DFT results

1. potassium plumbate in Cmc2$_1$: HSE06+D3 formation energy -1.29 eV/atom